Simulation summary

compound	symmetry	method	formation energy [eV per atom]
CoGe3	Cmce	r2SCAN	0.09